Calculations on the (10-1) surface of Hf4Cd2O (C2/m) with r2SCAN meta-GGA yield a surface energy γ of 1.5 J m⁻².
With r2SCAN meta-GGA, we obtain for the (010) surface of orthorhombic Sr3MoN4 (Pbca, No. 61) a surface energy γ of 0.8 J m⁻².
Calculations on the (010) surface of orthorhombic GaAlO3 (Pna21, No. 33) with r2SCAN+rVV10 yield a surface energy γ of 1.8 J m⁻².
Calculations on the (10-10) surface of GaAlN2 (P3m1) with r2SCAN+rVV10 yield a surface energy γ of 2.3 J m⁻².